BiSc3Se2 (space group Immm) by TASK => DOS near E_F (about ±0.2 eV) 0.532 states/eV per atom
CaGaPd (space group P2_1/c), +2% biaxial strain in the (100) plane by DFT-r2SCAN => maximum first-shell bond length around gallium 2.809 angstrom, ε_⊥ (normal to the (100) plane) -1.907 %
MnAu3 (space group Pm-3m) by WC (remark: not the ground state) => mean atomic volume 16.9 Å³/atom
Ag2TeCl6 (space group R-3) by r2SCAN+D3(BJ) => a 6.755 angstrom, lattice parameter c 17.05 angstrom, theoretical density 4.112 g cm⁻³, avg. NN distance r_NN 2.580 angstrom, smallest first-neighbour distance of chlorine 2.561 angstrom, maximum first-shell bond length around chlorine 2.916 angstrom
Ge5S2SeTe2 (space group I4mm) by PET-MAD-S 1.6 (machine-learned potential) => mean atomic volume 24.0 Å³/atom
CuHfSn (space group P6_3/mmc) by DFT-r2SCAN => a 4.452 angstrom, lattice parameter c 6.337 angstrom, theoretical density 11.01 g cm⁻³, avg. NN distance r_NN 2.720 angstrom
CoMgSc2 (space group P4/mmm) by revTPSS (remark: doubtful: the cell isn't fully relaxed) => mean atomic volume 19.2 Å³/atom
AlAsS4 (space group I-4) by PET-OMat-S (machine-learned potential) => arithmetic mean of the Voigt and Reuss shear moduli 9.21 GPa, modulus of elasticity (Hill average) 22.90 GPa, c11 30.30 GPa, c12 -2.13 GPa, c13 18.14 GPa, c33 30.02 GPa
Mo5TaTi2 (space group P4/mmm) by EAM (force field) => compression modulus 209 GPa
AlMn2Ni3S8 (space group R-3m) by rMS-RPBEl => net spin moment 0.47 Bohr magnetons per atom
Kr (space group Fm-3m), at 8 GPa by MS1 => effective mass of electrons 0.36 mₑ [experiment: Kr (solid, Fm-3m) at ambient pressure: electron mass = 0.5 m_e (from Wannier series of methyl iodide impurity, impurity absorption spectra)]
CoFe14Ni (space group I4/mmm), +2% biaxial strain in the (001) plane by WC => net spin moment 2.20 Bohr magnetons per atom